Crystal & Space group & Theory & Remark & Electron effective mass [m_0] \\
\hline
Rb$_{4}$TlBr$_{5}$ & I4 & hybrid DFT (HSE06) & - & 0.62 \\
CaZn$_{2}$P$_{2}$ & P$\bar{3}$m1 & rev-vdW-DF2 & - & 0.31 \\
NaAuF$_{2}$ & P6$_{3}$/mmc & r2SCAN+rVV10 & - & 0.65 \\
PbZn2HgSe2Te2 & Cm & v2-sregTM & - & 0.37 \\
NaAgS & Cmme & DFT-PBEsol & - & 0.37 \\
Ag$_{2}$BeSiSe$_{4}$ & I$\bar{4}$ & DFT (r2SCAN) & - & 0.17 \\
Na2HgS2 & I4/mmm & DFT-PBEsol & - & 0.35 \\
Sn$_{2}$SSe$_{3}$ & C2 & r2SCAN+D3(BJ)-ATM & - & 0.26 \\
Ca4Mg4SeSTe6 & Pm & optB86b-vdW & - & 0.25 \\
LiAuAl2S4 & I-4 & DFT (r2SCAN) & - & 0.27 \\
InRhF$_{6}$ & R$\bar{3}$ & WC & - & 2.33 \\
HfZrGe$_{2}$O$_{8}$ & Cm & rev-vdW-DF2 & - & 0.61 \\
Li$_{3}$SO$_{4}$F & P$\bar{4}$3m & BLYP & - & 0.62 \\
CsKLi$_{2}$ZrTe$_{4}$ & P2 & hybrid DFT (HSE06) & doubtful & 1.08 \\
Al$_{3}$AsSb$_{2}$ & Pmm2 & AM05 & - & 0.14 \\
CaS$_{2}$ (calcium disulphide) & I4/mcm & rMS-RPBEl & - & 0.56 \\